Computed values

AuHf2 (I4/mmm, tetragonal) was studied in DFT-PBE, where its density of states within about 0.2 eV of the Fermi level equals 0.366 states/eV per atom and its mean Fermi velocity equals 4.837 10⁵ m/s.
Cd2SSe (R3m, rhombohedral) (-3% biaxial strain in the (0001) plane) was studied in DFT-PBEsol, where its strain normal to the (0001) plane equals 2.764 %.
Within GFN1-xTB (tight binding), C2N2Ti5Zr (C2, monoclinic) is found to have a lowest optical phonon at the zone centre (negative if imaginary) of 134.2 cm⁻¹.
Within TPSS, Cu (Fm-3m) (remark: doubtful) is found to have a mean Fermi velocity of 11.04 10⁵ m/s.